DFT results

| compound | case | method | remark | cluster binding energy per atom vs. separated adatoms on the surface (positive = bound) [eV] | single-atom removal energy, referenced to an isolated adatom on the surface [eV] | binding energy per atom relative to free atoms (positive = bound) [eV] |
|---|---|---|---|---|---|---|
| a 3-atom Sb cluster on Si(100)-(2×1), with one H on each dimer atom | lowest form found, unreacted with the surface | rev-vdW-DF2 | the same calculation in r2SCAN+rVV10 missed its lab check; rests on an intact structure that is metastable against reacting with the surface | 1.55 | 2.04 | 2.04 |